Ta6W2Mo (No. 12); r2SCAN; elastic constant C44 64.1 GPa; elastic constant C55 76.2 GPa; elastic constant C66 74.3 GPa; elastic constant C15 -3.5 GPa; elastic constant C25 -5.0 GPa; elastic constant C35 -2.8 GPa
C18H30CdN4O6S2 (No. 2); r2SCAN+rVV10; elastic constant C24 4.5 GPa; elastic constant C25 2.3 GPa; elastic constant C26 -7.2 GPa; elastic constant C34 2.0 GPa; elastic constant C35 -0.3 GPa; elastic constant C36 -1.6 GPa
Hf3Se4 (C2/m); r2SCAN; elastic constant C11 156 GPa; elastic constant C12 76.2 GPa; elastic constant C13 48.8 GPa; elastic constant C22 148 GPa; elastic constant C23 40.3 GPa; elastic constant C33 144 GPa
BaFeCoP2 (No. 119); r2SCAN; elastic constant C11 146 GPa; elastic constant C12 7.5 GPa; elastic constant C13 46.4 GPa; elastic constant C33 118 GPa; elastic constant C44 49.5 GPa; elastic constant C66 62.3 GPa
Sc2RhCuAl4 (No. 38); r2SCAN; elastic constant C11 167 GPa; elastic constant C12 97.7 GPa; elastic constant C13 67.1 GPa; elastic constant C22 192 GPa; elastic constant C23 67.0 GPa; elastic constant C33 193 GPa
YZrP2 (R-3m); r2SCAN; elastic constant C11 208 GPa; elastic constant C12 56.5 GPa; elastic constant C13 79.0 GPa; elastic constant C33 189 GPa; elastic constant C44 97.2 GPa; elastic constant C14 30.3 GPa
Sc(NO3)3 (P21/c); r2SCAN+rVV10; elastic constant C46 -3.0 GPa
C16H16CdN6O8 (P-1); r2SCAN+rVV10; elastic constant C24 19.9 GPa; elastic constant C25 -0.1 GPa; elastic constant C26 0.7 GPa; elastic constant C34 7.8 GPa; elastic constant C35 -2.5 GPa; elastic constant C36 1.8 GPa
Zr5MnSb3 (No. 189); r2SCAN; elastic constant C11 203 GPa; elastic constant C12 86.3 GPa; elastic constant C13 54.4 GPa; elastic constant C33 237 GPa; elastic constant C44 50.1 GPa
Ta2WSe6 (C2/m); r2SCAN+rVV10; elastic constant C44 33.7 GPa; elastic constant C55 39.1 GPa; elastic constant C66 23.9 GPa; elastic constant C15 19.0 GPa; elastic constant C25 3.6 GPa; elastic constant C35 32.7 GPa
Sc2Ti2C3 (No. 12); r2SCAN; elastic constant C46 1.2 GPa
ordered Cs0.75Na0.25Pb (No. 63); r2SCAN; elastic constant C11 20.6 GPa; elastic constant C12 6.3 GPa; elastic constant C13 5.6 GPa; elastic constant C22 20.2 GPa; elastic constant C23 10.0 GPa; elastic constant C33 19.5 GPa
CaAl2Te4 (I422); r2SCAN+rVV10; elastic constant C11 37.6 GPa; elastic constant C12 29.4 GPa; elastic constant C13 17.2 GPa; elastic constant C33 88.4 GPa; elastic constant C44 21.7 GPa; elastic constant C66 19.1 GPa
C7H8S (No. 14); r2SCAN+rVV10; elastic constant C44 3.8 GPa; elastic constant C55 8.5 GPa; elastic constant C66 5.8 GPa; elastic constant C15 0.0 GPa; elastic constant C25 -0.7 GPa; elastic constant C35 -2.2 GPa
Ti3Nb3Ir2 (R32); r2SCAN; elastic constant C11 313 GPa; elastic constant C12 150 GPa; elastic constant C13 163 GPa; elastic constant C33 297 GPa; elastic constant C44 98.9 GPa; elastic constant C14 20.8 GPa
TmPt2Sn (No. 194); r2SCAN; elastic constant C11 242 GPa; elastic constant C12 135 GPa; elastic constant C13 97.5 GPa; elastic constant C33 206 GPa; elastic constant C44 52.6 GPa